Simulation summary

## Hf3Ge3N8 (space group Imm2), C incorporated on the N sublattice (C_{N}) (next to 2 Ge and 2 Hf), substituted fraction x = 1/16
MACE-MPA-0 (machine-learned potential) results
substitution energy: 2.7 eV

## In2Ga2P3As (space group R3m), Pb substituting for In (next to 4 P), 1 in 8
DFT (PBEsol) results
remark: doubtful
substitution energy: 1.5 eV

## Bi3SbTe6 (space group Cm), As incorporated on the Te sublattice (As_{Te}) (site 3 of 6), substituted fraction x = 1/18
PBE+D3(BJ) results
substitution energy: 0.9 eV

## rock-salt AlAs, Si incorporated on the Al sublattice (Si_{Al}), substituted fraction x = 1/16
r2SCAN meta-GGA results
substitution energy: 1.1 eV

## In3P2Sb (space group P3m1), S incorporated on the Sb sublattice (S_{Sb}), substituted fraction x = 1/4
PET-OMat-S+D3(BJ) (machine-learned potential) results
substitution energy: -1.2 eV

## α-Hf, substitutional Zr (Zr_{Hf}), substituted fraction x = 1/36
DFT (PBEsol) results
substitution energy: 0.0 eV

## In2GaAlSb4 (space group R3m), Si incorporated on the Ga sublattice (Si_{Ga}), substituted fraction x = 1/4
PET-OMat-S (machine-learned potential) results
substitution energy: 1.0 eV

## Ta2Si (space group I4/mcm), As substituting for Si, 1 in 8
DFT-LDA results
substitution energy: 0.8 eV